Simulation summary

formula & system & theory & remark & result \\
\hline
gas-phase abstraction pathway from Ta(CH$_{3}$O)$_{5}$ + CH$_{3}$ to Ta(CH$_{3}$O)$_{4}$(HCHO) + CH$_{4}$ & - & transition-state theory with Eckart tunneling on r2SCAN-D4//ωB97X-D3(BJ) & not checked against measurements & log10 of the rate constant in cm³ molecule⁻¹ s⁻¹ (100 °C, high-pressure limit) -16.6; log10 of the rate constant in cm³ molecule⁻¹ s⁻¹ (200 °C, high-pressure limit) -16.1; log10 of the rate constant in cm³ molecule⁻¹ s⁻¹ (300 °C, high-pressure limit) -15.7; log10 of the rate constant in cm³ molecule⁻¹ s⁻¹ (400 °C, high-pressure limit) -15.3 \\
formation of PtH(CH$_{2}$CHCH$_{2}$)$_{2}$Br from Pt(CH$_{2}$CHCH$_{2}$)$_{2}$ and HBr by gas-phase oxidative addition & - & transition-state theory with Eckart tunneling on ωB97M-V//ωB97X-D3(BJ) & this method missed its lab check on rates; may be far slower at low pressure & log10 of the rate constant in cm³ molecule⁻¹ s⁻¹ (100 °C, high-pressure limit) -21.4; log10 of the rate constant in cm³ molecule⁻¹ s⁻¹ (200 °C, high-pressure limit) -19.6; log10 of the rate constant in cm³ molecule⁻¹ s⁻¹ (300 °C, high-pressure limit) -18.4; log10 of the rate constant in cm³ molecule⁻¹ s⁻¹ (400 °C, high-pressure limit) -17.6 \\
protolytic elimination of HCl from SiCl$_{2}$(OH)$_{2}$ + H$_{2}$O to form SiCl(OH)$_{3}$ in the gas phase & - & transition-state theory with Eckart tunneling on r2SCAN-D4//ωB97X-D3(BJ) & the same calculation in ωB97M-V missed its lab check on rates; part of the path wasn't followed, so the barrier may be higher & log10 of the rate constant in cm³ molecule⁻¹ s⁻¹ (100 °C, high-pressure limit) -21.3; log10 of the rate constant in cm³ molecule⁻¹ s⁻¹ (200 °C, high-pressure limit) -19.8; log10 of the rate constant in cm³ molecule⁻¹ s⁻¹ (300 °C, high-pressure limit) -18.9; log10 of the rate constant in cm³ molecule⁻¹ s⁻¹ (400 °C, high-pressure limit) -18.2 \\
gas-phase abstraction pathway from AlF$_{3}$ + GeH$_{3}$ to AlF$_{2}$ + GeH$_{3}$F & - & transition-state theory with Eckart tunneling on PBE0-D3(BJ)//ωB97X-D3(BJ) & in ωB97M-V at 300 °C it's limited by the products' separation, so only an upper bound & log10 of the rate constant in cm³ molecule⁻¹ s⁻¹ (100 °C, high-pressure limit) -23.6; log10 of the rate constant in cm³ molecule⁻¹ s⁻¹ (200 °C, high-pressure limit) -20.5; log10 of the rate constant in cm³ molecule⁻¹ s⁻¹ (300 °C, high-pressure limit) -18.5; log10 of the rate constant in cm³ molecule⁻¹ s⁻¹ (400 °C, high-pressure limit) -17.1 \\
the gas-phase protolysis SiH3N(CH3)2 + PH3 → CH3N(CH3)SiH2PH2 + H2 & - & transition-state theory with Eckart tunneling on PBE0-D3(BJ)//ωB97X-D3(BJ) & the same calculation in ωB97M-V missed its lab check on rates & log10 of the rate constant in cm³ molecule⁻¹ s⁻¹ (100 °C, high-pressure limit) -40.4; log10 of the rate constant in cm³ molecule⁻¹ s⁻¹ (200 °C, high-pressure limit) -34.9; log10 of the rate constant in cm³ molecule⁻¹ s⁻¹ (300 °C, high-pressure limit) -31.4; log10 of the rate constant in cm³ molecule⁻¹ s⁻¹ (400 °C, high-pressure limit) -28.8 \\
the gas-phase addition OsO4 + HBr → OsO3(OH)Br & - & transition-state theory with Eckart tunneling on PBE0-D3(BJ)//ωB97X-D3(BJ) & not checked against measurements; may be far slower at low pressure & log10 of the rate constant in cm³ molecule⁻¹ s⁻¹ (100 °C, high-pressure limit) -22.5; log10 of the rate constant in cm³ molecule⁻¹ s⁻¹ (200 °C, high-pressure limit) -20.4; log10 of the rate constant in cm³ molecule⁻¹ s⁻¹ (300 °C, high-pressure limit) -19.0; log10 of the rate constant in cm³ molecule⁻¹ s⁻¹ (400 °C, high-pressure limit) -18.0 \\
protolytic elimination of HBr from SiBr$_{2}$F$_{2}$ + HF to form SiBrF$_{3}$ in the gas phase & - & transition-state theory with Eckart tunneling on PBE0-D3(BJ)//ωB97X-D3(BJ) & the same calculation in ωB97M-V missed its lab check on rates & log10 of the rate constant in cm³ molecule⁻¹ s⁻¹ (100 °C, high-pressure limit) -27.3; log10 of the rate constant in cm³ molecule⁻¹ s⁻¹ (200 °C, high-pressure limit) -24.3; log10 of the rate constant in cm³ molecule⁻¹ s⁻¹ (300 °C, high-pressure limit) -22.3; log10 of the rate constant in cm³ molecule⁻¹ s⁻¹ (400 °C, high-pressure limit) -20.9 \\
the gas-phase protolysis Ta(CH3O)2I3 + CH3OH → Ta(CH3O)3I2 + HI & - & transition-state theory with Eckart tunneling on r2SCAN-D4//ωB97X-D3(BJ) & the same calculation in ωB97M-V missed its lab check on rates; overstated, as the saddle lies below the reactants & log10 of the rate constant in cm³ molecule⁻¹ s⁻¹ (100 °C, high-pressure limit) -14.4; log10 of the rate constant in cm³ molecule⁻¹ s⁻¹ (200 °C, high-pressure limit) -14.5; log10 of the rate constant in cm³ molecule⁻¹ s⁻¹ (300 °C, high-pressure limit) -14.5; log10 of the rate constant in cm³ molecule⁻¹ s⁻¹ (400 °C, high-pressure limit) -14.5 \\
the gas-phase abstraction Sb(N(CH3)2)3 + O → Sb(CH3NCH2)(N(CH3)2)2 + OH & - & transition-state theory with Eckart tunneling on PW6B95-D3(BJ)//ωB97X-D3(BJ) & in ωB97M-V at 300 °C it's limited by collisions, so only an upper bound; overstated, as the saddle lies below the reactants; the pair may be trapped as a complex & log10 of the rate constant in cm³ molecule⁻¹ s⁻¹ (100 °C, high-pressure limit) -9.2; log10 of the rate constant in cm³ molecule⁻¹ s⁻¹ (200 °C, high-pressure limit) -9.2; log10 of the rate constant in cm³ molecule⁻¹ s⁻¹ (300 °C, high-pressure limit) -9.2; log10 of the rate constant in cm³ molecule⁻¹ s⁻¹ (400 °C, high-pressure limit) -9.1 \\
protolytic elimination of CH$_{4}$ from Ta(CH$_{3}$O)$_{2}$(CH$_{3}$)Cl$_{2}$ + CH$_{3}$OH to form Ta(CH$_{3}$O)$_{3}$Cl$_{2}$ in the gas phase & - & transition-state theory with Eckart tunneling on PBE0-D3(BJ)//ωB97X-D3(BJ) & the same calculation in ωB97M-V missed its lab check on rates & log10 of the rate constant in cm³ molecule⁻¹ s⁻¹ (100 °C, high-pressure limit) -15.7; log10 of the rate constant in cm³ molecule⁻¹ s⁻¹ (200 °C, high-pressure limit) -15.5; log10 of the rate constant in cm³ molecule⁻¹ s⁻¹ (300 °C, high-pressure limit) -15.4; log10 of the rate constant in cm³ molecule⁻¹ s⁻¹ (400 °C, high-pressure limit) -15.3 \\
gas-phase ligand-exchange reaction HfH$_{2}$(CH$_{3}$O)$_{2}$ + SiH$_{4}$ → HfH$_{3}$(CH$_{3}$O) + SiH$_{3}$OCH$_{3}$ & - & transition-state theory with Eckart tunneling on r2SCAN-D4//ωB97X-D3(BJ) & not checked against measurements & log10 of the rate constant in cm³ molecule⁻¹ s⁻¹ (100 °C, high-pressure limit) -26.9; log10 of the rate constant in cm³ molecule⁻¹ s⁻¹ (200 °C, high-pressure limit) -23.0; log10 of the rate constant in cm³ molecule⁻¹ s⁻¹ (300 °C, high-pressure limit) -20.5; log10 of the rate constant in cm³ molecule⁻¹ s⁻¹ (400 °C, high-pressure limit) -19.0 \\
Mo(N(CH$_{3}$)$_{2}$)4 + Si$_{2}$H$_{6}$ → Mo(N(CH$_{3}$)$_{2}$)3(SiH$_{3}$) + SiH$_{3}$N(CH$_{3}$)$_{2}$ (silylation, gas phase) & - & transition-state theory with Eckart tunneling on PBE0-D3(BJ)//ωB97X-D3(BJ) & not checked against measurements; needs a change of spin, so may be far slower; another path may be far faster & log10 of the rate constant in cm³ molecule⁻¹ s⁻¹ (100 °C, singlet path, high-pressure limit) -26.3; log10 of the rate constant in cm³ molecule⁻¹ s⁻¹ (200 °C, singlet path, high-pressure limit) -24.1; log10 of the rate constant in cm³ molecule⁻¹ s⁻¹ (300 °C, singlet path, high-pressure limit) -22.6; log10 of the rate constant in cm³ molecule⁻¹ s⁻¹ (400 °C, singlet path, high-pressure limit) -21.5 \\
gas-phase ligand exchange VOCl$_{3}$ + HN(CH$_{3}$)$_{2}$ → VO(N(CH$_{3}$)$_{2}$)Cl$_{2}$ + HCl & - & transition-state theory with Eckart tunneling on ωB97M-V//ωB97X-D3(BJ) & this method missed its lab check on rates & log10 of the rate constant in cm³ molecule⁻¹ s⁻¹ (100 °C, high-pressure limit) -19.6; log10 of the rate constant in cm³ molecule⁻¹ s⁻¹ (200 °C, high-pressure limit) -18.5; log10 of the rate constant in cm³ molecule⁻¹ s⁻¹ (300 °C, high-pressure limit) -17.8; log10 of the rate constant in cm³ molecule⁻¹ s⁻¹ (400 °C, high-pressure limit) -17.2 \\
gas-phase protolysis AlH(CH3CH(CH3)O)(CH3) + H2 → AlH2(CH3CH(CH3)O) + CH4 & - & transition-state theory with Eckart tunneling on ωB97M-V//ωB97X-D3(BJ) & this method missed its lab check on rates & log10 of the rate constant in cm³ molecule⁻¹ s⁻¹ (100 °C, high-pressure limit) -30.3; log10 of the rate constant in cm³ molecule⁻¹ s⁻¹ (200 °C, high-pressure limit) -26.6; log10 of the rate constant in cm³ molecule⁻¹ s⁻¹ (300 °C, high-pressure limit) -24.0; log10 of the rate constant in cm³ molecule⁻¹ s⁻¹ (400 °C, high-pressure limit) -22.2 \\
gas-phase insertion pathway from RhH(CO)$_{4}$ + SiHCl to Rh(SiH$_{2}$Cl)(CO)$_{4}$ & - & transition-state theory with Eckart tunneling on CCSD(T)//ωB97X-D3(BJ) & the same calculation in ωB97M-V missed its lab check on rates; may be far slower at low pressure; its basis overbinds saddles with such heavy atoms, so the barrier is probably too low & log10 of the rate constant in cm³ molecule⁻¹ s⁻¹ (100 °C, high-pressure limit) -12.3; log10 of the rate constant in cm³ molecule⁻¹ s⁻¹ (200 °C, high-pressure limit) -12.7; log10 of the rate constant in cm³ molecule⁻¹ s⁻¹ (300 °C, high-pressure limit) -13.0; log10 of the rate constant in cm³ molecule⁻¹ s⁻¹ (400 °C, high-pressure limit) -13.1 \\
gas-phase abstraction Ir(acac)3 + CH3 → Ir(CH3C(O)CHC(CH2)O)(acac)2 + CH4 & acac: acetylacetonate & transition-state theory with Eckart tunneling on r2SCAN-D4//ωB97X-D3(BJ) & not checked against measurements & log10 of the rate constant in cm³ molecule⁻¹ s⁻¹ (100 °C, high-pressure limit) -15.4; log10 of the rate constant in cm³ molecule⁻¹ s⁻¹ (200 °C, high-pressure limit) -15.0; log10 of the rate constant in cm³ molecule⁻¹ s⁻¹ (300 °C, high-pressure limit) -14.6; log10 of the rate constant in cm³ molecule⁻¹ s⁻¹ (400 °C, high-pressure limit) -14.3 \\
gas-phase ligand-exchange reaction W(CH$_{3}$)$_{6}$ + Zn(C$_{2}$H$_{5}$)$_{2}$ → W(C$_{2}$H$_{5}$)(CH$_{3}$)$_{5}$ + Zn(C$_{2}$H$_{5}$)(CH$_{3}$) & - & transition-state theory with Eckart tunneling on PW6B95-D3(BJ)//ωB97X-D3(BJ) & not checked against measurements; overstated, as the saddle lies below the reactants & log10 of the rate constant in cm³ molecule⁻¹ s⁻¹ (100 °C, high-pressure limit) -18.2; log10 of the rate constant in cm³ molecule⁻¹ s⁻¹ (200 °C, high-pressure limit) -18.1; log10 of the rate constant in cm³ molecule⁻¹ s⁻¹ (300 °C, high-pressure limit) -17.9; log10 of the rate constant in cm³ molecule⁻¹ s⁻¹ (400 °C, high-pressure limit) -17.8 \\
gas-phase oxidative addition Rh(C$_{2}$H$_{4}$)$_{2}$(acac) + GeH$_{4}$ → RhH(C$_{2}$H$_{4}$)$_{2}$(GeH$_{3}$)(acac) & acac: acetylacetonate & transition-state theory with Eckart tunneling on PBE0-D3(BJ)//ωB97X-D3(BJ) & the same calculation in ωB97M-V missed its lab check on rates; may be far slower at low pressure & log10 of the rate constant in cm³ molecule⁻¹ s⁻¹ (100 °C, high-pressure limit) -18.5; log10 of the rate constant in cm³ molecule⁻¹ s⁻¹ (200 °C, high-pressure limit) -17.5; log10 of the rate constant in cm³ molecule⁻¹ s⁻¹ (300 °C, high-pressure limit) -16.7; log10 of the rate constant in cm³ molecule⁻¹ s⁻¹ (400 °C, high-pressure limit) -16.2 \\
the gas-phase ligand exchange TiBr4 + In(CH3)3 → Ti(CH3)Br3 + In(CH3)2Br & - & transition-state theory with Eckart tunneling on PBE0-D3(BJ)//ωB97X-D3(BJ) & not checked against measurements; part of the path wasn't followed, so the barrier may be higher & log10 of the rate constant in cm³ molecule⁻¹ s⁻¹ (100 °C, high-pressure limit) -16.5; log10 of the rate constant in cm³ molecule⁻¹ s⁻¹ (200 °C, high-pressure limit) -16.3; log10 of the rate constant in cm³ molecule⁻¹ s⁻¹ (300 °C, high-pressure limit) -16.1; log10 of the rate constant in cm³ molecule⁻¹ s⁻¹ (400 °C, high-pressure limit) -15.9 \\
gas-phase oxidative addition Ir(hfac)(CO)2 + N2H4 → Ir(hfac)(NH2)2(CO)2 & hfac: hexafluoroacetylacetonate & transition-state theory with Eckart tunneling on PW6B95-D3(BJ)//ωB97X-D3(BJ) & the same calculation in ωB97M-V missed its lab check on rates; spin-contaminated; may be far slower at low pressure & log10 of the rate constant in cm³ molecule⁻¹ s⁻¹ (100 °C, high-pressure limit) -38.8; log10 of the rate constant in cm³ molecule⁻¹ s⁻¹ (200 °C, high-pressure limit) -33.7; log10 of the rate constant in cm³ molecule⁻¹ s⁻¹ (300 °C, high-pressure limit) -30.3; log10 of the rate constant in cm³ molecule⁻¹ s⁻¹ (400 °C, high-pressure limit) -27.8 \\
the gas-phase protolysis Sn(CH3)4 + N2H4 → Sn(NH2NH)(CH3)3 + CH4 & - & transition-state theory with Eckart tunneling on CCSD(T)//ωB97X-D3(BJ) & the same calculation in ωB97M-V missed its lab check on rates; its basis overbinds saddles with such heavy atoms, so the barrier is probably too low & log10 of the rate constant in cm³ molecule⁻¹ s⁻¹ (100 °C, high-pressure limit) -36.7; log10 of the rate constant in cm³ molecule⁻¹ s⁻¹ (200 °C, high-pressure limit) -31.8; log10 of the rate constant in cm³ molecule⁻¹ s⁻¹ (300 °C, high-pressure limit) -28.5; log10 of the rate constant in cm³ molecule⁻¹ s⁻¹ (400 °C, high-pressure limit) -26.2 \\
gas-phase reaction MoO$_{2}$Cl$_{2}$ + CH$_{3}$C(O)OH → MoO$_{2}$(CH$_{3}$C(O)O)Cl + HCl & - & transition-state theory with Eckart tunneling on ωB97M-V//ωB97X-D3(BJ) & this method missed its lab check on rates & log10 of the rate constant in cm³ molecule⁻¹ s⁻¹ (100 °C, high-pressure limit) -17.8; log10 of the rate constant in cm³ molecule⁻¹ s⁻¹ (200 °C, high-pressure limit) -17.2; log10 of the rate constant in cm³ molecule⁻¹ s⁻¹ (300 °C, high-pressure limit) -16.8; log10 of the rate constant in cm³ molecule⁻¹ s⁻¹ (400 °C, high-pressure limit) -16.5 \\
gas-phase ligand exchange Al(CH3CH(CH3)O)(CH3)2 + SiCl(CH3)3 → Al(CH3)2Cl + Si(CH3)3(OCH(CH3)2) & - & transition-state theory with Eckart tunneling on PBE0-D3(BJ)//ωB97X-D3(BJ) & not checked against measurements; overstated, as the saddle lies below the reactants & log10 of the rate constant in cm³ molecule⁻¹ s⁻¹ (100 °C, high-pressure limit) -15.8; log10 of the rate constant in cm³ molecule⁻¹ s⁻¹ (200 °C, high-pressure limit) -16.1; log10 of the rate constant in cm³ molecule⁻¹ s⁻¹ (300 °C, high-pressure limit) -16.2; log10 of the rate constant in cm³ molecule⁻¹ s⁻¹ (400 °C, high-pressure limit) -16.2 \\
gas-phase insertion pathway from Nb(CH$_{3}$)$_{3}$Cl$_{2}$ + SiF$_{2}$ to Nb(SiF$_{2}$CH$_{3}$)(CH$_{3}$)$_{2}$Cl$_{2}$ & - & transition-state theory with Eckart tunneling on ωB97M-V//ωB97X-D3(BJ) & this method missed its lab check on rates; overstated, as the saddle lies below the reactants; may be far slower at low pressure & log10 of the rate constant in cm³ molecule⁻¹ s⁻¹ (100 °C, high-pressure limit) -13.0; log10 of the rate constant in cm³ molecule⁻¹ s⁻¹ (200 °C, high-pressure limit) -13.1; log10 of the rate constant in cm³ molecule⁻¹ s⁻¹ (300 °C, high-pressure limit) -13.1; log10 of the rate constant in cm³ molecule⁻¹ s⁻¹ (400 °C, high-pressure limit) -13.1 \\
the gas-phase oxygen transfer Cu(hfac) + N2O → CuO(hfac) + N2 & hfac: hexafluoroacetylacetonate & transition-state theory with Eckart tunneling on PBE0-D3(BJ)//ωB97X-D3(BJ) & the same calculation in ωB97M-V missed its lab check on rates; spin-contaminated; part of the path wasn't followed, so the barrier may be higher; needs a change of spin, so may be far slower; a far lower saddle may exist & log10 of the rate constant in cm³ molecule⁻¹ s⁻¹ (100 °C, singlet path, high-pressure limit) -25.1; log10 of the rate constant in cm³ molecule⁻¹ s⁻¹ (200 °C, singlet path, high-pressure limit) -22.5; log10 of the rate constant in cm³ molecule⁻¹ s⁻¹ (300 °C, singlet path, high-pressure limit) -20.8; log10 of the rate constant in cm³ molecule⁻¹ s⁻¹ (400 °C, singlet path, high-pressure limit) -19.5 \\
protolytic elimination of HCl from SiHCl$_{3}$ + CH$_{3}$SH to form SiHCl$_{2}$SCH$_{3}$ in the gas phase & - & transition-state theory with Eckart tunneling on PW6B95-D3(BJ)//ωB97X-D3(BJ) & the same calculation in ωB97M-V missed its lab check on rates & log10 of the rate constant in cm³ molecule⁻¹ s⁻¹ (100 °C, high-pressure limit) -29.6; log10 of the rate constant in cm³ molecule⁻¹ s⁻¹ (200 °C, high-pressure limit) -26.4; log10 of the rate constant in cm³ molecule⁻¹ s⁻¹ (300 °C, high-pressure limit) -24.2; log10 of the rate constant in cm³ molecule⁻¹ s⁻¹ (400 °C, high-pressure limit) -22.7 \\
gas-phase formation of CH$_{3}$N(CH$_{3}$)SiH$_{2}$SiCl$_{3}$ and SiHCl$_{3}$ from SiH$_{3}$N(CH$_{3}$)$_{2}$ and Si$_{2}$Cl$_{6}$ by silylation & - & transition-state theory with Eckart tunneling on PBE0-D3(BJ)//ωB97X-D3(BJ) & not checked against measurements & log10 of the rate constant in cm³ molecule⁻¹ s⁻¹ (100 °C, high-pressure limit) -41.7; log10 of the rate constant in cm³ molecule⁻¹ s⁻¹ (200 °C, high-pressure limit) -36.2; log10 of the rate constant in cm³ molecule⁻¹ s⁻¹ (300 °C, high-pressure limit) -32.6; log10 of the rate constant in cm³ molecule⁻¹ s⁻¹ (400 °C, high-pressure limit) -30.0 \\
gas-phase ligand-exchange reaction HfF$_{4}$ + SiCl$_{4}$ → HfClF$_{3}$ + SiCl$_{3}$F & - & transition-state theory with Eckart tunneling on r2SCAN-D4//ωB97X-D3(BJ) & not checked against measurements; part of the path wasn't followed, so the barrier may be higher & log10 of the rate constant in cm³ molecule⁻¹ s⁻¹ (100 °C, high-pressure limit) -21.0; log10 of the rate constant in cm³ molecule⁻¹ s⁻¹ (200 °C, high-pressure limit) -19.6; log10 of the rate constant in cm³ molecule⁻¹ s⁻¹ (300 °C, high-pressure limit) -18.7; log10 of the rate constant in cm³ molecule⁻¹ s⁻¹ (400 °C, high-pressure limit) -18.1 \\
gas-phase reaction H2O + SiCl(OSiH3)3 → HCl + Si(OH)(OSiH3)3 & second reactant: a molecular model of a chloride; surface modeled: silica & transition-state theory with Eckart tunneling on r2SCAN-D4//ωB97X-D3(BJ) & not checked against measurements & log10 of the rate constant in cm³ molecule⁻¹ s⁻¹ (100 °C, high-pressure limit) -24.6; log10 of the rate constant in cm³ molecule⁻¹ s⁻¹ (200 °C, high-pressure limit) -22.4; log10 of the rate constant in cm³ molecule⁻¹ s⁻¹ (300 °C, high-pressure limit) -20.9; log10 of the rate constant in cm³ molecule⁻¹ s⁻¹ (400 °C, high-pressure limit) -19.8 \\
formation of RhH(CH$_{2}$CHCH$_{2}$)(CH$_{3}$O)(CO) from Rh(CH$_{2}$CHCH$_{2}$)(CO) and CH$_{3}$OH by gas-phase oxidative addition & - & transition-state theory with Eckart tunneling on PBE0-D3(BJ)//ωB97X-D3(BJ) & the same calculation in ωB97M-V missed its lab check on rates; may be far slower at low pressure & log10 of the rate constant in cm³ molecule⁻¹ s⁻¹ (100 °C, high-pressure limit) -20.8; log10 of the rate constant in cm³ molecule⁻¹ s⁻¹ (200 °C, high-pressure limit) -19.5; log10 of the rate constant in cm³ molecule⁻¹ s⁻¹ (300 °C, high-pressure limit) -18.7; log10 of the rate constant in cm³ molecule⁻¹ s⁻¹ (400 °C, high-pressure limit) -18.0 \\
protolytic elimination of HCl from SnCl$_{2}$ + CH$_{3}$SH to form Sn(CH$_{3}$S)Cl in the gas phase & - & transition-state theory with Eckart tunneling on ωB97M-V//ωB97X-D3(BJ) & this method missed its lab check on rates & log10 of the rate constant in cm³ molecule⁻¹ s⁻¹ (100 °C, high-pressure limit) -17.0; log10 of the rate constant in cm³ molecule⁻¹ s⁻¹ (200 °C, high-pressure limit) -16.5; log10 of the rate constant in cm³ molecule⁻¹ s⁻¹ (300 °C, high-pressure limit) -16.1; log10 of the rate constant in cm³ molecule⁻¹ s⁻¹ (400 °C, high-pressure limit) -15.8 \\
oxidative addition (OA) reaction between gaseous Ru(dmbd)(CO)$_{2}$ and H$_{2}$S that produces gaseous RuH(dmbd)(SH)(CO)$_{2}$ & dmbd: 2,3-dimethylbutadiene & transition-state theory with Eckart tunneling on ωB97M-V//ωB97X-D3(BJ) & this method missed its lab check on rates; overstated, as the saddle lies below the reactants; may be far slower at low pressure & log10 of the rate constant in cm³ molecule⁻¹ s⁻¹ (100 °C, high-pressure limit) -9.9; log10 of the rate constant in cm³ molecule⁻¹ s⁻¹ (200 °C, high-pressure limit) -10.6; log10 of the rate constant in cm³ molecule⁻¹ s⁻¹ (300 °C, high-pressure limit) -11.2; log10 of the rate constant in cm³ molecule⁻¹ s⁻¹ (400 °C, high-pressure limit) -11.6 \\